First-principles data

Q: What does r2SCAN give for V3Ni (Pm-3n, #223)?
A: The shear modulus G is 105 GPa and the modulus of elasticity in tension is 269 GPa.

Q: What does r²SCAN+rVV10 give for Li6AlCl9 (P-31m)?
A: The shear modulus G is 21 GPa and the modulus of elasticity in tension is 52 GPa.

Q: What does r²SCAN+rVV10 give for InGeSe (R-3m, #166)?
A: The shear modulus G is 20 GPa and the modulus of elasticity in tension is 51 GPa.

Task: estimate the r2SCAN result for Mn4Co4C (I4/mmm, #139).
Answer: shear modulus G 107 GPa and modulus of elasticity in tension 271 GPa

Task: estimate the r2SCAN result for V6Mo13N20 (P-3).
Answer: shear modulus G 249.5 GPa and modulus of elasticity in tension 605 GPa

Task: estimate the r2SCAN result for Cr3S4-type tricobalt tetraselenide.
Answer: shear modulus G 50 GPa and modulus of elasticity in tension 125 GPa

Task: estimate the r2SCAN result for AlMoO4 (Cmmm, #65).
Answer: shear modulus G 136 GPa and modulus of elasticity in tension 344 GPa

Task: estimate the r²SCAN+U result for NbVSiO5 (C2/c, #15).
Answer: shear modulus G 78 GPa and modulus of elasticity in tension 203 GPa